First-principles data

Task: estimate the HISS+SOC result for ScRuSi(10-10) surface in P-62m, No. 189 (17.8 Å film) (remark: doubtful: it includes the strain energy of another functional's geometry).
Answer: surface energy 2.54 J/m²

Q: What does r2SCAN+SOC give for Ir2Rh7 in P-31m, No. 162?
A: The density of states within about 0.2 eV of the Fermi level is 1.150 states/eV per atom.

Q: What does r2SCAN+D3(BJ) give for a sheet of SnTiNb2S8 in Cm (1 layer)?
A: The cleavage energy is 0.41 J/m².

Task: estimate the r2SCAN meta-GGA result for HfTiMoCo(110) surface in F-43m, No. 216 (8.8 Å film).
Answer: surface energy 2.42 J/m²

Q: What does BEEF-vdW give for Sr2Ag3Zn in Fmmm, No. 69?
A: The density of states within about 0.4 eV of the Fermi level is 0.515 states/eV per atom.

Task: estimate the PBEsol+DMFT result for CoPt2Cu2 in R-3m, No. 166.
Answer: calculated band gap 0.00 eV

In the lab, undoped TiS3 (P21/m) shows a band gap of 1.3 eV.
Q: What does HSE06 hybrid DFT give for Pt substituting for Ti in TiS3 in P21/m (1 in 8)?
A: The calculated widest gap near the Fermi level is 1.263 eV and the calculated gap between filled and empty levels is 1.263 eV.

Q: What does TM give for the neutral Va_{Nb} defect in VNbCSn in P-6m2, No. 187 (32-atom cell)?
A: The density of states within about 0.4 eV of the Fermi level is 0.667 states/eV per atom.

Task: estimate the r2SCAN meta-GGA result for ordered CdGeP1.5As0.5 in C2, No. 5.
Answer: hole mass (harmonic mean over directions) 0.155 m_e, shear modulus (Hill average) 36.94 GPa, Young's modulus (Hill average) 94.44 GPa, Poisson's ratio (Hill average) 0.278, longitudinal speed of sound in a polycrystal 4.991 km/s and transverse speed of sound in a polycrystal 2.767 km/s

Q: What does r2SCAN meta-GGA give for CaPdCd(100) surface in Pnma, No. 62 (10.8 Å film)?
A: The surface energy is 1.13 J/m².

Q: What does r2SCAN+D3(BJ) give for the As_{Se} defect in NbSn3S7Se in P3m1, No. 156 (1 in 4)?
A: The lattice constant a is 3.609 Å, the lattice constant c is 23.98 Å, the mean distance from the doped site to its 3 nearest neighbours is 2.591 Å and the change in volume per atom is -0.065 %.

Task: estimate the MACE-MPA-0 (machine-learned potential) result for VNi12Ga3 in P4/mmm, No. 123.
Answer: formation energy -0.30 eV per atom

Task: estimate the r2SCAN meta-GGA result for the Si_{Al} defect (next to 1 Ag, 6 Al and 5 Cu) in Ag3Cu2Al5 in Cm, No. 8 (1 in 15).
Answer: lattice constant a 9.925 Å, lattice constant b 2.885 Å, lattice constant c 10.66 Å, mean distance from the doped site to its 12 nearest neighbours 2.738 Å and change in volume per atom -0.131 %

Task: estimate the HSE06 hybrid DFT result for the neutral O_{i} defect in ordered In0.4Ga0.4Al0.2N in Cm, No. 8 (30-atom cell, from the pure elements) (remark: doubtful: it includes the strain energy of another functional's geometry).
Answer: formation energy 0.71 eV

Q: What does r2SCAN meta-GGA give for a (001)-cut slab of Ti2Co (about 10 Å thick ({100} on the underlying cubic axes), with V for the outermost Ti)?
A: The density of states within about 0.2 eV of the Fermi level is 1.038 states/eV per atom, the spin polarisation near the Fermi level is 52.30 % and the largest spin moment on one atom is 1.526 μB.

Q: What does HISS give for ZrSn2S2Se4 in C2/m?
A: The calculated band gap is 1.23 eV.